DFT results

r2SCAN gives WC [P-6m2] (WC-type structure, in tension along [2-1-13], other stresses relaxed) (remark: past the first instability in r2SCAN) a true tensile stress (at 15% tensile strain) of 59.7 GPa, a true tensile stress (at 17.5% tensile strain) of 60.3 GPa and a true tensile stress (at 20% tensile strain) of 58.6 GPa.
r2SCAN predicts that cubic RuSi (ruthenium monosilicide) [Pm-3m, cubic] (uniaxial strain ⊥ (110), zero transverse strain) (remark: past the first instability in r2SCAN) has a true tensile stress (at 27% tensile strain) of 35.4 GPa.
r2SCAN gives cubic CoSi2 (cobalt disilicide) [Fm-3m, cubic] (CaF2-type, under uniaxial tensile stress along [211]) (remark: past the first instability in r2SCAN) a true tensile stress (at 10% tensile strain) of 16.0 GPa, a true tensile stress (at 11.2% tensile strain) of 17.1 GPa, a true tensile stress (at 11.9% tensile strain) of 17.4 GPa, a true tensile stress (at 12.5% tensile strain) of 17.6 GPa, a true tensile stress (at 13.8% tensile strain) of 19.9 GPa and a true tensile stress (at 15% tensile strain) of 22.3 GPa.
r2SCAN gives an ordered alloy with Mn on 1 of 8 Ga sites in GaAs [F-43m] (neutral Ga7MnAs8 cell of symmetry F-43m, in tension along [111], other stresses relaxed) a true tensile stress (at 15% tensile strain) of 12.5 GPa, a true tensile stress (at 16.6% tensile strain) of 12.6 GPa, a true tensile stress (at 17.5% tensile strain) of 12.5 GPa, a true tensile stress (at 18.8% tensile strain) of 12.2 GPa and a true tensile stress (at 20% tensile strain) of 8.41 GPa.
RPBE predicts that tetragonal RuO2 (ruthenium dioxide) [P4_2/mnm, tetragonal] (rutile structure, uniaxial tensile stress along [100]) has a true tensile stress (at 15% tensile strain) of 24.4 GPa.
RPBE predicts that Ru2Al3 [I4/mmm] (Os2Al3-type structure, in tension along [110], other stresses relaxed) has a true tensile stress (at 1% tensile strain) of 2.70 GPa, a true tensile stress (at 2.5% tensile strain) of 6.54 GPa, a true tensile stress (at 5% tensile strain) of 12.2 GPa and a true tensile stress (at 7.5% tensile strain) of 16.8 GPa.
PBEsol predicts that ordered Sc-for-Ti substitution (1 per 8 Ti sites) in TiN (titanium nitride) [Fm-3m, cubic] (neutral Ti7ScN8 cell of symmetry Fm-3m, in tension along [100], other stresses relaxed) has a true tensile stress (at 15% tensile strain) of 34.6 GPa and a true tensile stress (at 17.5% tensile strain) of 33.9 GPa.
PBEsol gives cubic BAs (boron arsenide) [F-43m, cubic] ([100] tensile test at a constant confining pressure of 4 GPa, other stresses relaxed, stress and strain measured from the hydrostatically compressed state) a true tensile stress (at 30% tensile strain) of 55.6 GPa, a true tensile stress (at 32.5% tensile strain) of 55.5 GPa and a true tensile stress (at 35% tensile strain) of 53.9 GPa.
RPBE predicts that tetragonal TaAl3 (tantalum trialuminide) [I4/mmm, tetragonal] (D0₂₂, uniaxial deformation normal to (001) with the transverse lattice clamped) has a true tensile stress (at 1.2% tensile strain) of 3.11 GPa, a true tensile stress (at 3% tensile strain) of 7.36 GPa, a true tensile stress (at 6% tensile strain) of 13.4 GPa, a true tensile stress (at 9% tensile strain) of 18.3 GPa, a true tensile stress (at 12% tensile strain) of 22.0 GPa and a true tensile stress (at 15% tensile strain) of 24.7 GPa.
PBEsol gives orthorhombic TiSi2 (titanium disilicide) [Cmcm, orthorhombic] (C49 structure with a < c < b, stretched along [010] under uniaxial stress) a true tensile stress (at 30% tensile strain) of 21.4 GPa.
r2SCAN gives ordered Ca-for-Ru substitution (1 per 16 Ru sites) in Ru (ruthenium) [P6_3/mmc, hexagonal] (neutral Ru15Ca supercell, space group P-6m2, uniaxial tension along [0001], all other stress components relaxed) (remark: run without spin, though a magnetic state lies lower at the highest stress) a true tensile stress (at 15% tensile strain) of 28.0 GPa, a true tensile stress (at 17.5% tensile strain) of 28.1 GPa and a true tensile stress (at 20% tensile strain) of 27.4 GPa.
r2SCAN predicts that cubic CaO (calcium oxide) [Fm-3m, cubic] (under [111] uniaxial tensile stress) has a true tensile stress (at 1% tensile strain) of 1.97 GPa, a true tensile stress (at 2.5% tensile strain) of 4.99 GPa, a true tensile stress (at 5% tensile strain) of 10.1 GPa, a true tensile stress (at 7.5% tensile strain) of 15.4 GPa, a true tensile stress (at 10% tensile strain) of 20.5 GPa and a true tensile stress (at 12.5% tensile strain) of 25.6 GPa.
r2SCAN gives cubic CoSi (cobalt monosilicide) [P2_13, cubic] (B20 structure, tensile strain along [111] with all other stress components zero) a true tensile stress (at 15% tensile strain) of 29.9 GPa, a true tensile stress (at 17.5% tensile strain) of 31.7 GPa, a true tensile stress (at 20% tensile strain) of 32.7 GPa, a true tensile stress (at 22.5% tensile strain) of 33.3 GPa, a true tensile stress (at 25% tensile strain) of 33.4 GPa and a true tensile stress (at 27.5% tensile strain) of 33.1 GPa.
r2SCAN predicts that HfSi2 [Cmcm] (C49 structure, axes c < a < b, in tension along [001], other stresses relaxed) (remark: past the first instability in r2SCAN) has a true tensile stress (at 12.5% tensile strain) of 20.0 GPa, a true tensile stress (at 15% tensile strain) of 22.7 GPa, a true tensile stress (at 17.5% tensile strain) of 25.2 GPa, a true tensile stress (at 20% tensile strain) of 26.6 GPa, a true tensile stress (at 22.5% tensile strain) of 27.8 GPa and a true tensile stress (at 25% tensile strain) of 28.2 GPa.
PBEsol predicts that hexagonal SiC (silicon carbide) [P6_3mc, hexagonal] (6H structure, tensile strain applied along [0001], other strain components free to relax) has a true tensile stress (at 1% tensile strain) of 5.24 GPa, a true tensile stress (at 2.5% tensile strain) of 12.7 GPa, a true tensile stress (at 5% tensile strain) of 24.0 GPa, a true tensile stress (at 7.5% tensile strain) of 33.6 GPa, a true tensile stress (at 10% tensile strain) of 41.0 GPa and a true tensile stress (at 12.5% tensile strain) of 46.1 GPa.
PBEsol gives orthorhombic PdSi (palladium monosilicide) [Pnma, orthorhombic] (MnP-type, b < a < c, uniaxial tension along [001], all other stress components relaxed) a true tensile stress (at 1% tensile strain) of 1.26 GPa, a true tensile stress (at 2.5% tensile strain) of 3.01 GPa, a true tensile stress (at 5% tensile strain) of 5.17 GPa, a true tensile stress (at 7.5% tensile strain) of 7.86 GPa, a true tensile stress (at 10% tensile strain) of 9.89 GPa and a true tensile stress (at 12.5% tensile strain) of 11.3 GPa.
PBEsol gives SiO2 [P41212] (α-cristobalite structure, in tension along [110], other stresses relaxed) (remark: past the first instability in r2SCAN) a true tensile stress (at 47.5% tensile strain) of 57.4 GPa, a true tensile stress (at 50% tensile strain) of 59.8 GPa, a true tensile stress (at 52.5% tensile strain) of 60.7 GPa, a true tensile stress (at 55% tensile strain) of 60.9 GPa and a true tensile stress (at 57.5% tensile strain) of 59.4 GPa.
PBEsol gives ordered Si-for-P substitution (1 per 8 P sites) in InP (indium phosphide) [F-43m, cubic] (neutral In8P7Si supercell, space group F-43m, uniaxial tension along [111], all other stress components relaxed) a true tensile stress (at 1% tensile strain) of 0.77 GPa, a true tensile stress (at 2.5% tensile strain) of 1.99 GPa, a true tensile stress (at 5% tensile strain) of 4.16 GPa, a true tensile stress (at 7.5% tensile strain) of 6.40 GPa, a true tensile stress (at 10% tensile strain) of 8.50 GPa and a true tensile stress (at 12.5% tensile strain) of 10.3 GPa.
r2SCAN predicts that ordered Bi-for-Ge substitution (1 per 16 Ge sites) in Ge (germanium) [Fd-3m, cubic] (neutral Ge15Bi supercell, space group F-43m, uniaxial tension along [111], all other stress components relaxed) has a true tensile stress (at 1% tensile strain) of 0.77 GPa, a true tensile stress (at 2.5% tensile strain) of 2.13 GPa, a true tensile stress (at 5% tensile strain) of 4.50 GPa, a true tensile stress (at 7.5% tensile strain) of 6.66 GPa, a true tensile stress (at 10% tensile strain) of 8.59 GPa and a true tensile stress (at 11.2% tensile strain) of 9.33 GPa.
r2SCAN gives ordered Zn-for-Cu substitution (1 per 16 Cu sites) in Cu (copper) [Fm-3m, cubic] (neutral Im-3m Cu15Zn cell, [110] uniaxial tensile loading, all other stresses relaxed to zero) a true tensile stress (at 1% tensile strain) of 1.41 GPa, a true tensile stress (at 2.5% tensile strain) of 3.07 GPa, a true tensile stress (at 5% tensile strain) of 4.75 GPa, a true tensile stress (at 6.2% tensile strain) of 5.11 GPa, a true tensile stress (at 7.5% tensile strain) of 5.16 GPa and a true tensile stress (at 8.1% tensile strain) of 5.10 GPa.
r2SCAN predicts that TaN [P-6m2] (WC-type structure, in tension along [2-1-13], other stresses relaxed) has a true tensile stress (at 1% tensile strain) of 5.93 GPa, a true tensile stress (at 2.5% tensile strain) of 14.0 GPa, a true tensile stress (at 5% tensile strain) of 25.5 GPa, a true tensile stress (at 7.5% tensile strain) of 34.3 GPa, a true tensile stress (at 10% tensile strain) of 41.0 GPa and a true tensile stress (at 12.5% tensile strain) of 45.4 GPa.
r2SCAN gives cubic AlN (aluminum nitride) [F-43m, cubic] (under [111] uniaxial tensile stress) a true tensile stress (at 15% tensile strain) of 43.2 GPa, a true tensile stress (at 16.2% tensile strain) of 42.4 GPa and a true tensile stress (at 17.5% tensile strain) of 40.7 GPa.
RPBE gives Pd2Si [P-62m] (Fe2P-type structure, in tension along [0001], other stresses relaxed) (remark: past the first instability in r2SCAN) a true tensile stress (at 27.5% tensile strain) of 18.2 GPa, a true tensile stress (at 30% tensile strain) of 19.0 GPa, a true tensile stress (at 32.5% tensile strain) of 19.5 GPa, a true tensile stress (at 35% tensile strain) of 20.0 GPa, a true tensile stress (at 37.5% tensile strain) of 20.2 GPa and a true tensile stress (at 40% tensile strain) of 20.4 GPa.
PBEsol predicts that cubic CeO2 (ceria) [Fm-3m, cubic] (CaF2-type, under uniaxial tensile stress along [100]) has a true tensile stress (at 1% tensile strain) of 3.03 GPa, a true tensile stress (at 2.5% tensile strain) of 7.44 GPa and a true tensile stress (at 5% tensile strain) of 14.6 GPa.